cubic LiYGe (space group F-43m); HSE06; theoretical E_gap 1.13 eV